First-principles data

Crystal & Space group & Case & Method & Remark & Result \\
\hline
silicon & - & Mn–B complex (Mn_i–B_Si), charge +1, spin 5/2, about C3v symmetry, nucleus: Mn with 1 B at 2.21 Å and 9 Si at 2.48 to 2.82 Å, part of the defect and with the most spin & DD-PBE0 on HSE06 geometries & not checked against measurements & quadrupole coupling eQVzz/h of ⁵⁵Mn -20.4 MHz \\
a free-standing (101) film of 6 cation layers cut from tetragonal (P42/nmc) ZrO2 & - & indexed on a 3.6 × 3.6 × 5.2 Å cell, bare, doped with 1 Ti for Zr per 45 Å² cell, dopants in the middle layers & r2SCAN+rVV10 & not checked against measurements; the k-mesh can miss a band edge & ionisation energy (face with the higher vacuum level) 7.14 eV; ionisation energy (face with the lower vacuum level) 7.11 eV; electron affinity (face with the higher vacuum level) 3.60 eV; electron affinity (face with the lower vacuum level) 3.58 eV; calculated band gap (counting any surface states) 3.54 eV \\
isolated neutral Ne–Ta atom pair & - & unrestricted formalism, lowest electronic state obtained & scalar-relativistic r2SCAN & - & net number of unpaired spins (1.2 Å apart) 1; net number of unpaired spins (1.3 Å apart) 3; net number of unpaired spins (1.4 Å apart) 3; net number of unpaired spins (1.5 Å apart) 3; net number of unpaired spins (1.6 Å apart) 3; net number of unpaired spins (1.8 Å apart) 3 \\
methylated amorphous SiO2 (a model of SiOCH), with 2.8 Si-CH3 and 1.4 OH per nm² & - & reaction OH* + APTES → C9H22NO3Si* + H2O (APTES = (3-aminopropyl)triethoxysilane), 1.45 nm² cell & ωB97M-V//r2SCAN+rVV10 & r2SCAN+rVV10 missed its lab check on barriers; one patch of a glass that a learned potential made; the slab may have a lower form & activation barrier (from the adsorbed state) 1.80 eV; transition-state energy (relative to the separated reactants) 0.31 eV \\
a-In–Ga–Zn–O with cation ratio In:Ga:Zn = 5:1:3 & - & O atom (bonded to 1 Ga and 2 Zn at 1.84 to 1.98 Å), pristine structure from quench run 4 & r2SCAN with semicore states & such values missed their lab check; a learned potential made the glass & quadrupole coupling C_Q of ¹⁷O 4.54 MHz \\
gaseous W(C2Me2)(CO)4 & - & name: (2-butyne)tetracarbonyltungsten & ωB97M-V without VV10//ωB97X-D3(BJ) & - & dipole moment 3.53 D \\
clean C54-TiSi2(001) & - & reaction [C4H9S]* + MoCl5 → Cl* + [C4H9S]MoCl4 at a full inhibitor layer of butanethiol (bound by BuSH → C4H9S* + H*; 5.1 per nm²), 1.57 nm² surface unit cell, gas-phase pressure of 10 Pa & transition-state theory on optB88-vdW//r2SCAN+rVV10 & not checked against measurements; each molecule is taken to wait as the bound ion; other bonds change too; the slab has a lower form; with estimated vibrations & Arrhenius activation energy of desorption of the gaseous product (400 °C) 1.72 eV; log10 of the rate constant of desorption of the gaseous product in s⁻¹ (400 °C) 8.3 \\
CH3F adsorbed on bare NiAl(110) & - & coverage 1.08 per nm², intact & r2SCAN+rVV10 & - & deformation energy of the surface 0.03 eV; deformation energy of the adsorbate 0.03 eV; interaction energy of the deformed adsorbate and surface -0.38 eV; nonlocal dispersion term of the adsorption energy -0.15 eV; zero-point energy change on adsorption 0.03 eV; highest harmonic wavenumber of the adsorbate 3170 cm-1 \\
Mo(110) with one threefold-site O atom per two top-layer Mo atoms (2×1 periodicity) & - & Si atom (in C3H7Cl2Si; bonded to C and 2 Cl, and to O of the surface) of reacted Si(nPr)Cl3 (split into C3H7Cl2Si (on O) and Cl (on Mo)), adsorbate coverage of 0.89 per nm² & RPBE ΔSCF on r2SCAN+rVV10 geometries & its lab check passed, but had no case like this; other products may be lower & core-level Si 2p3/2 binding energy (from the Fermi level, calibrated to one measured line) 102.47 eV \\
amorphous In-Ga-Zn oxide (In:Ga:Zn = 2:2:1) & - & Ga atom (bonded to 5 O at 1.85 to 2.04 Å) (the higher in coupling of 2 such), defect-free, quenched sample 6 & r2SCAN with semicore states & such values missed their lab check; a learned potential made the glass; the sign means little, as η is near 1 & quadrupole coupling C_Q of ⁷¹Ga -17.7 MHz \\
rutile germanium dioxide & - & substitutional In on the Ge site, [defect] = 1×10²⁰ cm⁻³, q = -1, ignoring scattering from mobile carriers & HSE06 (partly with r2SCAN force constants) + T-matrix and Boltzmann transport & the same calculation in r2SCAN missed its lab check on dopants that give free carriers & mean phonon-defect scattering rate from the mass change alone (1.5 THz) 0.058 ns⁻¹; mean phonon-defect scattering rate from the mass change alone (2 THz) 0.20 ns⁻¹; mean phonon-defect scattering rate from the mass change alone (3 THz) 1.6 ns⁻¹; mean phonon-defect scattering rate from the mass change alone (4 THz) 13 ns⁻¹; mean phonon-defect scattering rate from the mass change alone (6 THz) 24 ns⁻¹; mean phonon-defect scattering rate from the mass change alone (8 THz) 14 ns⁻¹ \\
(11-23) twin boundary in corundum Al2O3 & - & - & DFT (r2SCAN) & not checked against measurements; the cut leaves faces that lie above the crystal's plain ones & work of separation 2.95 J/m² \\
Pd5HgSe & P4/mmm, No. 123 & geometry optimized at the r²SCAN level & DFT (PBEsol) & - & mean Fermi velocity 4.78 ×10⁵ m/s \\
Si(110) with H termination away from the reaction site & - & reaction SiH3CH3(g) → SiH2CH3* + H* (dissociative adsorption) at two bonded surface atoms (bare Ge and bare Ge), 1.25 nm² slab cell & transition-state theory on RPBE//r2SCAN+rVV10 & r2SCAN+rVV10 missed its lab check on barriers & log10 of the rate of crossing the barrier in s⁻¹ (from the gas at 1 Torr, per free site, 400 °C) -6.0; log10 of the rate of crossing the barrier in s⁻¹ (from the gas at 1 Torr, per free site, 600 °C) -4.1; log10 of the rate of crossing the barrier in s⁻¹ (from the gas at 1 Torr, per free site, 800 °C) -3.0; log10 of the rate of crossing the barrier in s⁻¹ (from the gas at 1 Torr, per free site, 1000 °C) -2.1 \\
wurtzite ZnO & P63mc & Cr on Zn's site, charge +2, spin 1, about C3v symmetry, nucleus: Cr with 4 O at 1.78 to 1.79 Å, part of the defect and with the most spin & PBEsol on HSE06 geometries & - & net spin on the atom (in its Voronoi cell) 1.782 electrons \\
β-Si3N4(0001) functionalized with Si-H (6.0 nm⁻²) and NH (6.0 nm⁻²) & - & (dimethylamino)trimethylsilane adsorbed, lateral cell area: 1.50 nm² & optB88-vdW//r2SCAN+rVV10 & not checked against measurements & molecular adsorption energy (negative if bound) -0.72 eV \\